Compound	Symmetry	Functional	Result
HgTl2I2Br2	No. 40	r²SCAN+rVV10	NN Hg–Br separation 2.71 angstrom; NN Hg–I separation 2.77 angstrom; NN Tl–Br separation 3.24 angstrom
Rb3Ho3ThTe8	R-3m	r²SCAN+rVV10	NN Ho–Te separation 3.07 angstrom; NN Th–Te separation 3.15 angstrom; NN Rb–Te separation 3.62 angstrom
Ir5Rh3	No. 25	r2SCAN	d_NN(Rh–Rh) 2.69 angstrom; d_NN(Ir–Ir) 2.70 angstrom; NN Rh–Ir separation 2.70 angstrom
Pt5HfSb	No. 123	r2SCAN	NN Pt–Sb separation 2.72 angstrom; NN Hf–Pt separation 2.82 angstrom; d_NN(Pt–Pt) 2.82 angstrom
IrYbBa2O6	No. 225	r2SCAN	NN Ir–O separation 1.96 angstrom; NN Yb–O separation 2.19 angstrom; NN Ba–O separation 2.94 angstrom
ZrMnCl6	No. 148	r²SCAN+U+rVV10	NN Zr–Cl separation 2.47 angstrom; NN Mn–Cl separation 2.54 angstrom
Pt2MnSc	No. 123	r2SCAN	NN Mn–Pt separation 2.78 angstrom; NN Sc–Pt separation 2.78 angstrom
HfP2S8	No. 118	r²SCAN+rVV10	NN P–S separation 1.99 angstrom; d_NN(S–S) 2.07 angstrom; NN Hf–S separation 2.59 angstrom
HgBaBr6	No. 10	r²SCAN+rVV10	d_NN(Br–Br) 2.43 angstrom; NN Hg–Br separation 2.58 angstrom; NN Ba–Br separation 3.27 angstrom
CoZrSc4	No. 123	r2SCAN	NN Sc–Co separation 2.72 angstrom; d_NN(Sc–Sc) 3.03 angstrom; d_NN(Zr–Zr) 3.19 angstrom
CeAsO4F	No. 62	r2SCAN	NN As–O separation 1.67 angstrom; NN Ce–O separation 2.22 angstrom; NN Ce–F separation 2.24 angstrom
AgNbZr	No. 129	r2SCAN	d_NN(Ag–Ag) 2.84 angstrom; d_NN(Nb–Nb) 2.85 angstrom; NN Zr–Ag separation 2.95 angstrom
Ta5Mn	Cmmm	r2SCAN	NN Ta–Mn separation 2.77 angstrom; d_NN(Ta–Ta) 2.79 angstrom
Ti4Am3YO12	No. 1	r²SCAN+U	NN Ti–O separation 1.96 angstrom; NN Y–O separation 2.26 angstrom; NN Am–O separation 2.42 angstrom
La2Ir4InGe3	P-4m2	r2SCAN	NN Ir–Ge separation 2.44 angstrom; NN Ir–In separation 2.64 angstrom; NN La–Ir separation 3.23 angstrom
Rh2YGe	No. 139	r2SCAN	NN Rh–Ge separation 2.79 angstrom; NN Y–Rh separation 2.79 angstrom
Sn2In	No. 139	r2SCAN	d_NN(Sn–Sn) 3.32 angstrom; NN In–Sn separation 3.35 angstrom
Ga2Mn3Br8	No. 12	r²SCAN+U+rVV10	NN Mn–Br separation 2.65 angstrom; NN Ga–Br separation 2.97 angstrom
Ga2CoBa	No. 63	r2SCAN	NN Co–Ga separation 2.49 angstrom; NN Ba–Co separation 3.40 angstrom
Pa2Na3KS6	No. 12	r2SCAN	NN Pa–S separation 2.59 angstrom; NN Na–S separation 2.84 angstrom; NN K–S separation 3.07 angstrom
RhLa2Ge3	No. 25	r2SCAN	NN Rh–Ge separation 2.43 angstrom; d_NN(Ge–Ge) 2.50 angstrom; NN La–Rh separation 3.19 angstrom; NN La–Ge separation 3.20 angstrom
Sr3Cu2Al2	Pbcm	r2SCAN	NN Cu–Al separation 2.63 angstrom; NN Sr–Cu separation 3.07 angstrom; NN Sr–Al separation 3.15 angstrom
Pt4Mg3Si2	No. 12	r2SCAN	NN Pt–Si separation 2.32 angstrom; NN Mg–Pt separation 2.66 angstrom
AlPt3KO8	No. 8	r2SCAN	NN Al–O separation 1.86 angstrom; NN Pt–O separation 1.97 angstrom; NN K–O separation 2.88 angstrom
Cu3Pt7	No. 12	r2SCAN	NN Pt–Cu separation 2.66 angstrom; d_NN(Pt–Pt) 2.70 angstrom
Mn2CrB6	No. 71	r2SCAN	d_NN(B–B) 1.76 angstrom; NN Mn–B separation 2.06 angstrom; NN Cr–B separation 2.10 angstrom
CaLaPd2Cu2	P-3m1	r2SCAN	NN Pd–Cu separation 2.50 angstrom; NN Ca–Cu separation 3.10 angstrom; NN La–Pd separation 3.14 angstrom
WNbTa6	No. 65	r2SCAN	NN Ta–W separation 2.83 angstrom; d_NN(Ta–Ta) 2.84 angstrom; NN Ta–Nb separation 2.85 angstrom
Al2Ga7Mg2	No. 2	r2SCAN	NN Ga–Al separation 2.61 angstrom; d_NN(Ga–Ga) 2.63 angstrom; NN Mg–Ga separation 2.83 angstrom
B2 PdMg	-	r2SCAN	NN Mg–Pd separation 2.73 angstrom
CrRu2Sb	No. 225	r2SCAN	NN Ru–Cr separation 2.69 angstrom; NN Ru–Sb separation 2.69 angstrom
Li(H2SO4)3(HSO4)	P1	r²SCAN+rVV10	NN H–O separation 0.99 angstrom; NN S–O separation 1.43 angstrom; NN Li–O separation 2.05 angstrom